Computed values

We ran r2SCAN+rVV10 with HSE06 band edges on interstitial antimony in Sb2S3 (C2/m, No. 12) (in the growth limit that most favours this defect) (remark: further charges may be stable) and found that its formation energy (EF = Eg/2) is 0.37 eV.
We ran r2SCAN with HSE06 band edges on a sulfur vacancy in monoclinic Ga2S3 (lattice site 4a (0.2 0.09 0.63), growth environment most favourable for its incorporation) and found that its formation energy (EF = Eg/2) is 0.72 eV.
We ran r2SCAN+rVV10 with HSE06 band edges on fluorine replacing sulfur in Cd3TeS2 (Fdd2, No. 43) (lattice site 8a (0 0 0.64), growth environment most favourable for its incorporation) and found that its formation energy (EF = Eg/2) is 0.59 eV.
We ran r2SCAN+rVV10 with HSE06 band edges on Sb on Ge's site in K2GeAs2 (Ibam) (in the growth that favours it most) and found that its formation energy (EF = Eg/2) is 1.05 eV.
When interstitial titanium in Ti3Mg2O8 (P63mc, No. 186) (in the growth limit that most favours this defect) is calculated with r2SCAN with HSE06 band edges (remark: further charges may be stable), the formation energy (EF = Eg/2) is -6.26 eV.
When sulfur replacing oxygen in tetragonal ZrO2 (in the growth limit that most favours this defect) is calculated with r2SCAN with HSE06 band edges (remark: further charges may be stable), the formation energy (EF = Eg/2) is 2.83 eV.
When Li on Mg's site in CuMg2InS4 (I-42m) (in the growth that favours it most) is calculated with r2SCAN with HSE06 band edges (remark: further charges may be stable), the formation energy (EF = Eg/2) is 0.29 eV.
When strontium replacing indium in bixbyite In2O3 (Ia-3, No. 206) (lattice site 8a (0 0 0), growth environment most favourable for its incorporation) is calculated with r2SCAN with HSE06 band edges, the formation energy (EF = Eg/2) is 2.34 eV.
When oxygen replacing selenium in orthorhombic SnSe (Pnma, No. 62) (in the growth limit that most favours this defect) is calculated with r2SCAN+rVV10 with HSE06 band edges, the formation energy (EF = Eg/2) is 0.80 eV.
We ran r2SCAN with HSE06 band edges on Li on Sr's site in Sr2GaSbO6 (I4/m) (in the growth that favours it most) (remark: further charges may be stable) and found that its formation energy (EF = Eg/2) is 2.25 eV.
We ran r2SCAN with HSE06 band edges on lanthanum replacing mercury in wurtz-stannite HgCu2SiS4 (in the growth limit that most favours this defect) (remark: further charges may be stable) and found that its formation energy (EF = Eg/2) is 1.45 eV.
We ran r2SCAN+rVV10 with HSE06 band edges on Se vacancy in La3CuSiSe7 (P63) (site 6c at 0.11 0.58 0.73, in the growth that favours it most) (remark: further charges may be stable) and found that its formation energy (EF = Eg/2) is 1.56 eV.
We ran r2SCAN with HSE06 band edges on a sulfur vacancy in SnCu2BaS4 (P3121, No. 152) (6c site (0.06, 0.56, 0.05), most favorable growth conditions for this defect) (remark: further charges may be stable) and found that its formation energy (EF = Eg/2) is 0.90 eV.
We ran r2SCAN with HSE06 band edges on scandium on the zinc site in spinel Sc2ZnS4 (in the growth limit that most favours this defect) and found that its formation energy (EF = Eg/2) is -0.40 eV.
We ran r2SCAN with HSE06 band edges on a barium vacancy in Zn2BaO3 (Immm, No. 71) (in the growth limit that most favours this defect) and found that its formation energy (EF = Eg/2) is 0.59 eV.
We ran r2SCAN with HSE06 band edges on Te on Sb's site in orthorhombic ZnSb (Pbca) (in the growth that favours it most) and found that its formation energy (EF = Eg/2) is 1.19 eV.